Computed values

| crystal | space group | system | functional | remark | surface energy [J/m²] |
|---|---|---|---|---|---|
| triclinic As<sub>15</sub>Te<sub>2</sub>S<sub>16</sub>Br<sub>15</sub>(30-2) slab | No. 1 | - | r2SCAN+rVV10 | - | 0.19 |
| Mo2P | Pnma | (011) surface | r²SCAN | - | 2.14 |
| monoclinic ordered Li<sub>3</sub>Sr<sub>0.5</sub>Ca<sub>1.5</sub>PN<sub>4</sub>(12-2) slab | No. 14 | - | r²SCAN | - | 0.79 |
| Ta5C3N3 | C2/m | (13-3) surface | r²SCAN | - | 1.45 |
| Lu2O2(CO3) | Cmcm | (110) surface | r²SCAN | - | 0.68 |
| orthorhombic Mn<sub>2</sub>Cu<sub>2</sub>Sn<sub>3</sub>(100) slab | No. 62 | - | r²SCAN | - | 0.93 |
| tetragonal TlAgMgCdSe<sub>4</sub>(100) slab | No. 82 | - | r²SCAN | - | 0.46 |
| Ba2SrBi6Ta6O27 | Immm | (110) surface | r²SCAN | - | 1.02 |
| rhombohedral Rh<sub>3</sub>Te<sub>8</sub>(21-31) slab | No. 148 | - | r2SCAN+rVV10 | - | 0.83 |
| monoclinic Na<sub>7</sub>O<sub>2</sub>(PO<sub>4</sub>) | No. 4 | (011) face, another cut of the same face | r²SCAN | - | 0.52 |
| orthorhombic Y<sub>4</sub>C<sub>5</sub>(201) slab | No. 55 | - | r2SCAN+rVV10 | - | 1.23 |
| rhombohedral TiFeCoSi(0001) slab | No. 166 | - | r²SCAN | - | 2.51 |
| monoclinic ordered ZnIn<sub>0.75</sub>Ga<sub>0.25</sub>AsTe(21-1) slab | No. 8 | - | r2SCAN+rVV10 | - | 0.59 |
| monoclinic (SF<sub>6</sub>)(F<sub>2</sub>) | No. 15 | (20-1) face | r2SCAN+rVV10 | - | 0.11 |
| cubic CuZnAl(210) slab | No. 216 | - | r²SCAN | - | 1.10 |
| cubic Cr<sub>2</sub>Be<sub>3</sub>Si(211) slab | No. 212 | - | r²SCAN | - | 2.29 |
| orthorhombic Fe<sub>3</sub>Co<sub>5</sub>(111) slab | No. 65 | - | r²SCAN | - | 2.77 |
| hexagonal Mg<sub>3</sub>Pt<sub>5</sub>B(10-10) slab | No. 193 | - | r²SCAN | perhaps lowered by a distortion | 1.12 |
| tetragonal TlAcW<sub>2</sub>O<sub>8</sub>(101) slab | No. 82 | - | r²SCAN | - | 0.56 |
| cubic Re<sub>25</sub>Cd<sub>4</sub>(211) slab | No. 217 | - | r²SCAN | - | 3.01 |
| orthorhombic PdPtInPb(131) slab | No. 63 | - | r²SCAN | - | 0.76 |
| tetragonal Zr<sub>2</sub>N(101) slab | No. 141 | - | PBEsol | - | 2.34 |
| monoclinic Hf<sub>2</sub>TaC<sub>3</sub>(10-1) slab | No. 12 | - | r²SCAN | - | 1.75 |
| monoclinic InPaO<sub>4</sub>(111) slab | No. 13 | - | r²SCAN | - | 0.99 |
| monoclinic Tl<sub>2</sub>ThTe<sub>3</sub>(10-2) slab | No. 11 | - | r2SCAN+rVV10 | - | 0.26 |
| rhombohedral MnCo<sub>4</sub>Pt<sub>3</sub>(0001) slab | No. 166 | - | r²SCAN | - | 1.32 |
| orthorhombic ScTaB<sub>3</sub>(131) slab | No. 63 | - | r²SCAN | - | 2.82 |
| tetragonal TiSi<sub>2</sub> (titanium disilicide) | No. 139 | (101) face | r²SCAN | - | 1.30 |
| monoclinic BiRuSe(010) slab | No. 14 | - | r²SCAN | - | 0.92 |
| orthorhombic Er<sub>2</sub>RhSi<sub>3</sub>(112) slab | No. 69 | - | r2SCAN+rVV10 | - | 1.60 |
| monoclinic In<sub>8</sub>Ga<sub>16</sub>PN<sub>23</sub>(10-1) slab | No. 6 | - | r²SCAN | - | 1.53 |
| cubic Mg<sub>3</sub>Hg<sub>4</sub>Si<sub>3</sub>S<sub>13</sub>(100) slab | No. 218 | - | r2SCAN+rVV10 | perhaps lowered by a distortion | 0.29 |